{"compound": "ZrPt3", "space_group": "P63/mmc", "method": "r2SCAN meta-GGA", "density [g/cm³]": 17.24, "cohesive energy [eV/atom]": 6.78, "states at Fermi level [per eV per atom]": 0.18}
{"compound": "CsHNO₂P", "space_group": "R3̄", "method": "r2SCAN meta-GGA", "density [g/cm³]": 3.63, "energy above competing phases [meV/atom]": -30, "cohesive energy [eV/atom]": 4.49}
{"compound": "B₂Cr₃", "space_group": "P4/mbm", "method": "GGA-PBEsol", "density [g/cm³]": 6.78, "energy above competing phases [meV/atom]": 10, "states at Fermi level [per eV per atom]": 0.76, "observed": "B2Cr3 (phase not stated): density = 6.14 g/cm³ (288 K)"}
{"compound": "AgGaS₃Zn", "space_group": "I4̄2d", "method": "r2SCAN+rVV10", "density [g/cm³]": 4.57, "energy above competing phases [meV/atom]": 17, "cohesive energy [eV/atom]": 3.57}
{"compound": "zinc-blende ZnSe", "space_group": "F-43m", "method": "r2SCAN meta-GGA", "density [g/cm³]": 5.27, "cohesive energy [eV/atom]": 2.85, "observed": "density = 5.266 g/cm³ (cubic, 300 K), cohesive energy = 124.5 kcal/mol"}
{"compound": "C₂InTa₄", "space_group": "Cmcm", "method": "r2SCAN meta-GGA", "density [g/cm³]": 13.95, "energy above competing phases [meV/atom]": 260, "cohesive energy [eV/atom]": 7.40, "states at Fermi level [per eV per atom]": 0.42}
{"compound": "ZrBeB", "space_group": "P63/mmc", "method": "r2SCAN meta-GGA", "density [g/cm³]": 5.24, "energy above competing phases [meV/atom]": 20, "cohesive energy [eV/atom]": 5.86, "states at Fermi level [per eV per atom]": 0.36}
{"compound": "NaORb", "space_group": "P4/nmm", "method": "r2SCAN+rVV10", "density [g/cm³]": 3.96, "energy above competing phases [meV/atom]": -17, "cohesive energy [eV/atom]": 2.87}
{"compound": "Mo₂O₁₁V₂", "space_group": "C2/c", "method": "r2SCAN+U", "density [g/cm³]": 3.09, "energy above competing phases [meV/atom]": 74}
{"compound": "SrNb2O4", "space_group": "Pbcm", "method": "r2SCAN meta-GGA", "density [g/cm³]": 5.95, "energy above competing phases [meV/atom]": 22, "cohesive energy [eV/atom]": 6.59}
{"compound": "CuIn2AsTe2", "space_group": "I-4m2", "method": "r2SCAN meta-GGA", "density [g/cm³]": 5.81, "energy above competing phases [meV/atom]": 2, "cohesive energy [eV/atom]": 3.05}
{"compound": "silicon monosulfide", "space_group": "Pnma", "system": "no spin", "method": "r2SCAN+rVV10", "density [g/cm³]": 2.59, "cohesive energy [eV/atom]": 4.06, "states at Fermi level [per eV per atom]": 0.036, "observed": "SiS (phase not stated): density = 1.853 g/cm³ (288 K)"}